DFT results

Task: estimate the HSE06 result for O interstitial near the amorphous Al₂O₃/amorphous InGaZn₄O₇ interface (0.1 Å into a-Al₂O₃ from interface 1, q = +2: 2 O neighbors, q = -2: 2 Al + 3 Zn neighbors, EF = E_VBM(a-InGaZn₄O₇), O₂ molecule reference) (remark: one site in one model; not checked against measurements).
Answer: ΔEf, charge state +2 -0.04 eV

Q: What does r2SCAN give for an O vacancy near the interface of HfSiO4 on Si(001) (2.7 Å into the amorphous HfSiO4 from interface 1, the upper (001) face of Si against HfSiO4, at a site bonded to 2 Hf + 1 Si, Fermi level at the VBM of Si, against O2 molecules) (remark: one site in one model; includes a wider rearrangement of the stack; not converged with the cell's size; a lower structure may be missing; not checked against measurements)?
A: The ΔEf, charge state +2 is 5.57 eV.

Q: What does HSE06 give for O interstitial near the amorphous HfO₂/amorphous Al₂O₃ interface (0.9 Å into the amorphous HfO2 from interface 1, bonded to 1 Hf + 1 O at charge +2, bonded to 2 Al + 1 Hf at charge -2, Fermi level at the VBM of amorphous HfO2, against O2 molecules) (remark: one site in one model; includes a wider rearrangement of the stack; not checked against measurements)?
A: The ΔEf, charge state +2 is -1.63 eV.

Task: estimate the HSE06 (relaxed in HSE06) result for V_O defect in amorphous SnO₂ (site-averaged, Fermi level at the conduction band minimum (n-type limit), ½O₂ reference) (remark: a learned potential made the glass; not checked against measurements).
Answer: ΔEf (charge +2) 1.68 eV

Task: estimate the r2SCAN result for oxygen interstitial (O_i) in amorphous In-Zn oxide with In:Zn = 1:3 (at a site where it sits at charge 0 as a peroxide ion, one O bonded to Zn at 1.98 and 2.00 Å, the other O to Zn at 1.99 Å and In at 2.14 Å, EF at the CBM, referenced to ½O₂) (remark: a learned potential made the glass; not checked against measurements, and a related check on crystals missed; one site in one model; includes a lasting rearrangement of the glass).
Answer: ΔEf (charge -2) -0.22 eV

Q: What does HISS give for an O vacancy near the interface of nitrided SiO2 on Si0.75Ge0.25(110) strained to Si (depth 0.6 Å in a-SiO₂ from interface 1, 2-fold Si-coordinated site, EF = EV(Si₀.₇₅Ge₀.₂₅), O₂ molecule as reference) (remark: one site in one model; not checked against measurements)?
A: The ΔEf, charge state 0 is 4.57 eV.

Task: estimate the rev-vdW-DF2 result for SiH₃SiH₂ on Mo(321) with 5.4 preadsorbed Si atoms per nm² (in-plane cell area 1.11 nm²) (remark: this method missed its lab check on clean surfaces; a bond is so stretched that an adsorbate may be little more than its pieces).
Answer: E_form using SiH₄ gas and H₂ gas as references -2.92 eV

Task: estimate the HISS result for O_i near the o-Hf₀.₅Zr₀.₅O₂(100)/a-SiO₂ interface (1.2 Å into the amorphous SiO2 from interface 1, bonded to 1 O + 1 Si at charge +2, bonded to 1 Hf + 1 Si at charge -2, Fermi level at the VBM of orthorhombic Hf0.5Zr0.5O2, against O2 molecules) (remark: one site in one model; includes a wider rearrangement of the stack; the defect moves or rebonds away from this site; its depth differs with its charge; not checked against measurements).
Answer: ΔEf, charge state +1 -1.39 eV

Task: estimate the HISS result for the N_O centre near the interface of Al₂SiO₅-capped GaN(0001) (0.8 Å into the amorphous Al2SiO5 from interface 1, the Ga face, (0001), of GaN against Al2SiO5, at a site bonded to 2 Al + 1 Ga, Fermi level at the VBM of GaN, against N2 molecules and O2 molecules) (remark: one site in one model; not checked against measurements).
Answer: ΔEf, charge state 0 5.05 eV and ΔEf, charge state -1 7.70 eV

Q: What does optB88-vdW//rev-vdW-DF2 give for HCOO/Ir(111) precovered with hfac at a density of 1.9 nm⁻² (1.61 nm² cell, hfac: hexafluoroacetylacetonate) (remark: the same calculation in rev-vdW-DF2 missed its lab check on clean surfaces)?
A: The formation energy (gas-phase references: H₂O, CH₄, H₂) is 0.91 eV.

Q: What does RPBE//rev-vdW-DF2 give for MoBr/MoSi₂(101̄1) (hexagonal phase, Si termination) (remark: the same calculation in rev-vdW-DF2 missed its lab check)?
A: The formation energy referenced to solid Mo and gas-phase HBr and H₂ is -0.99 eV.

Q: What does r2SCAN give for In on Al's site near the interface of Al2O3 on As-terminated In0.5Ga0.5As(001) (5.1 Å into the amorphous Al2O3 from interface 1, the upper As-terminated (001) face of In0.5Ga0.5As against Al2O3, at a site bonded to 5 O, Fermi level at the VBM of In0.5Ga0.5As, against tetragonal In and fcc Al) (remark: one site in one model; includes a wider rearrangement of the stack; not checked against measurements)?
A: The ΔEf, charge state -1 is 5.03 eV.

Q: What does HISS give for substitutional Mo on the Si site near the interface of amorphous SiO₂ on monolayer MoS₂ (6.9 Å into the amorphous SiO2 from interface 2, at a site bonded to 4 O, Fermi level at the VBM of monolayer MoS2, against bcc Mo and Si) (remark: one site in one model; includes a wider rearrangement of the stack; a hybrid's energy for a metal is a doubtful reference; not checked against measurements)?
A: The ΔEf, charge state -1 is 8.77 eV.

Q: What does r2SCAN give for Cl on O's site in amorphous In-Ga-Zn oxide (In:Ga:Zn = 1:1:2) (mean over sites, Fermi level at the conduction band minimum, against ½Cl2 and ½O2) (remark: a learned potential made the glass; not checked against measurements)?
A: The ΔEf (charge +1) is 1.11 eV.

Q: What does RPBE//rev-vdW-DF2 give for adsorbed H atom on MnP-structured RhSi(011) (setting b < a < c) with Si termination and a precoverage of 8.8 I per nm² (in-plane cell area 1.58 nm²) (remark: the same calculation in rev-vdW-DF2 missed its lab check on clean surfaces)?
A: The energy of formation from H₂(g) is -0.07 eV and the change in adsorption energy relative to the clean surface (positive = weaker binding) is 0.15 eV.

Task: estimate the r2SCAN result for O-site vacancy in amorphous quaternary In–Hf–Zn–O, In:Hf:Zn = 3:1:2 (site-averaged, Fermi level at the conduction band minimum (n-type limit), ½O₂ reference) (remark: a learned potential made the glass; not checked against measurements; some of its traps are shallow in r2SCAN, and may ionise in a larger cell; at some sites another trap is over 1 eV lower).
Answer: ΔEf (charge 0) 3.99 eV

Q: What does r²SCAN+rVV10//rev-vdW-DF2 give for atomic carbon adsorbed on rhodium (211) with CO preadsorbed at 9.4 per nm² (in-plane cell area 1.07 nm²) (remark: the same calculation in rev-vdW-DF2 missed its lab check on clean surfaces; the slab's lower magnetic state isn't used)?
A: The E_form using CH₄ gas and H₂ gas as references is 1.28 eV and the change in adsorption energy relative to the clean surface (positive = weaker binding) is 0.35 eV.

Q: What does HSE06 give for O interstitial near SiO₂ on both polar faces of Al₀.₂₅Ga₀.₇₅N (0.3 Å into the amorphous SiO2 from interface 2, the N face, (000-1), of Al0.25Ga0.75N against SiO2, bonded to 1 Ga + 1 O + 1 Si at charge +2, bonded to 1 Ga + 1 Si at charge -2, Fermi level at the VBM of Al0.25Ga0.75N, against O2 molecules) (remark: one site in one model; not converged with the cell's size; an unsure charge correction; its depth differs with its charge; not checked against measurements)?
A: The ΔEf, charge state -2 is 4.67 eV.

Q: What does rev-vdW-DF2 give for Al(CH₃)₂Cl₂ adsorbed on the Al-terminated NiAl(100) surface (remark: this method missed its lab check; some starts fell apart, so it may be short-lived)?
A: The E_form using solid Al and CH₄, HCl and H₂ gases as references is -3.35 eV.

Task: estimate the r2SCAN result for oxygen interstitial (O_i) in a-InGaZnO₄ quenched at a rate of 3 K/ps (at a site where it rests at charge 0 as a peroxide ion, with O bonded to In at 2.19 Å, In at 2.22 Å, Zn at 2.26 Å, and O bonded to Ga at 2.10 Å, Zn at 2.11 Å, Fermi level at the conduction band minimum, against ½O2) (remark: a learned potential made the glass; not checked against measurements, and a related check on crystals missed; a single hole may be bound too weakly; one site in one model).
Answer: ΔEf (charge -1) -0.13 eV

Task: estimate the r2SCAN result for nitrogen substituting for oxygen in amorphous gallium zinc oxide with Ga:Zn = 1:2 (O site originally coordinated by two Ga (1.89, 1.95 Å) and two Zn (2.09, 2.15 Å), Fermi level at the CBM, relative to ½N₂ and ½O₂) (remark: a learned potential made the glass; not checked against measurements, and a related check on crystals missed; a single hole may be bound too weakly; one site in one model; may include the glass's own relaxation).
Answer: ΔEf (charge 0) 4.11 eV

Q: What does rev-vdW-DF2 give for adsorbed cyclo[CCCHCHCHCH] on the Si-terminated Mo₅Si₃(110) surface (remark: this method missed its lab check)?
A: The E_form using CH₄ gas and H₂ gas as references is 6.08 eV.

Task: estimate the RPBE//rev-vdW-DF2 result for Hf(HBr)NBr2 adsorbed on Hf/N-terminated HfN(100) (remark: the same calculation in rev-vdW-DF2 missed its lab check).
Answer: E_form using solid Hf and HBr, NH₃ and H₂ gases as references -4.35 eV

Task: estimate the rev-vdW-DF2 result for SiHI₂ adsorbed on the PF₃-precovered Si-terminated NiSi₂(111) surface (1.7 PF₃/nm²) (in-plane cell area 1.15 nm²) (remark: this method missed its lab check on clean surfaces; an adsorbed state may be short-lived).
Answer: formation energy (gas-phase references: HI, SiH₄, H₂) -2.65 eV and change in adsorption energy relative to the clean surface (positive = weaker binding) -0.17 eV

Task: estimate the HISS result for In_Al defect near the interface between amorphous Al₂O₃ and the amorphous In₃GaZn₂O₈ beneath it (2.0 Å into the amorphous Al2O3 from interface 2, at a site bonded to 4 O, Fermi level at the VBM of amorphous In3GaZn2O8, against tetragonal In and fcc Al) (remark: one site in one model; a hybrid's energy for a metal is a doubtful reference; not checked against measurements).
Answer: ΔEf, charge state 0 4.88 eV

Q: What does r2SCAN give for an O vacancy near the interface of orthorhombic Hf₀.₅Zr₀.₅O₂(100) on amorphous Al₂O₃ (2.1 Å into the orthorhombic Hf0.5Zr0.5O2 from interface 2, at a site bonded to 1 Hf + 2 Zr, Fermi level at the VBM of orthorhombic Hf0.5Zr0.5O2, against O2 molecules) (remark: one site in one model; not checked against measurements)?
A: The ΔEf, charge state +2 is 0.46 eV, the ΔEf, charge state +1 is 3.17 eV, the ΔEf, charge state 0 is 6.36 eV, the ΔEf, charge state -1 is 10.64 eV and the ΔEf, charge state -2 is 14.90 eV.

Q: What does HISS give for an O vacancy near the interface of GeO2 on Ge(110) (0.3 Å into the amorphous GeO2 from interface 1, at a site bonded to 2 Ge, Fermi level at the VBM of Ge, against O2 molecules) (remark: one site in one model; the carrier is trapped on other atoms nearby; not checked against measurements)?
A: The ΔEf, charge state -1 is 5.66 eV.

Task: estimate the optB88-vdW//rev-vdW-DF2 result for Pt(111) with adsorbed CH₂CCH (remark: the same calculation in rev-vdW-DF2 missed its lab check).
Answer: E_form using CH₄ gas and H₂ gas as references 2.87 eV

Q: What does r²SCAN+rVV10//rev-vdW-DF2 give for Cu(CF3C(O)CC(CF3)O)(hfac) adsorbed on Al/Cu-terminated η2-CuAl(001) (axes b < c < a) (hfac: hexafluoroacetylacetonate) (remark: the same calculation in rev-vdW-DF2 missed its lab check; some starts fell apart, so it may be short-lived)?
A: The energy of formation from Cu(s), H₂O(g), CH₄(g), HF(g) and H₂(g) is 16.59 eV.

Task: estimate the HISS result for near-interface H interstitial in Al₂O₃/Si(001) (1.0 Å into the amorphous Al2O3 from interface 2, the lower (001) face of Si against Al2O3, bonded to 1 O at charge +1, bonded to 1 Si at charge -1, Fermi level at the VBM of Si, against H2 molecules) (remark: one site in one model; not checked against measurements).
Answer: ΔEf, charge state +1 -0.79 eV

Task: estimate the RPBE//rev-vdW-DF2 result for SiBrI₂ on ZrSi₂(021) (axes c < a < b), Si termination (remark: the same calculation in rev-vdW-DF2 missed its lab check; some starts fell apart, so it may be short-lived).
Answer: E_form using HBr, SiH₄, HI and H₂ gases as references -2.07 eV

Task: estimate the RPBE//rev-vdW-DF2 result for O adatom on Al/Co-terminated CoAl(110) pre-dosed with AlCl at 6.6 nm⁻² (in-plane cell area 0.91 nm²) (remark: the same calculation in rev-vdW-DF2 missed its lab check on clean surfaces).
Answer: E_form using H₂O gas and H₂ gas as references -0.14 eV and change in adsorption energy relative to the clean surface (positive = weaker binding) 0.17 eV